According to rev-vdW-DF2, Si substituting for S in free-standing monolayer 2H-MoS2 (remark: such values missed their lab check) has a (0/1-) level relative to the valence band maximum of 0.87 eV, a (0/1-) level's depth below the conduction band minimum of 0.86 eV, a Fermi-level position of the 0/-1 charge-state transition, with the vacuum level as zero of -5.29 eV, a (1-/2-) level relative to the valence band maximum of 2.22 eV, a (1-/2-) level's depth below the conduction band minimum of -0.50 eV and a Fermi-level position of the -1/-2 charge-state transition, with the vacuum level as zero of -3.94 eV.
According to r²SCAN+rVV10, Y substituting for W in free-standing monolayer 2H-WS2 (remark: such values missed their lab check) has a (1-/2-) level relative to the valence band maximum of 1.95 eV, a (1-/2-) level's depth below the conduction band minimum of 0.02 eV and a Fermi-level position of the -1/-2 charge-state transition, with the vacuum level as zero of -4.00 eV.
According to DD-r²SCAN, a vacancy–vacancy defect pair (V_C–V_Si) in 4H-SiC (Si_h–C_k site pair, total magnetization 1 μ_B (q = +1) and 2 μ_B (q = 0)) (remark: the spin is unsure; may be a broken-symmetry spin state) has a (1+/0) level relative to the valence band maximum of 1.25 eV and a (1+/0) level's depth below the conduction band minimum of 2.25 eV.
According to dielectric-dependent range-separated hybrid r²SCAN, S adatom on free-standing monolayer h-BN (remark: such values missed their lab check) has a (1+/0) level relative to the valence band maximum of 1.03 eV, a Fermi-level position of the +1/0 charge-state transition, with the vacuum level as zero of -6.82 eV, a (0/1-) level relative to the valence band maximum of 4.82 eV and a Fermi-level position of the 0/-1 charge-state transition, with the vacuum level as zero of -3.03 eV.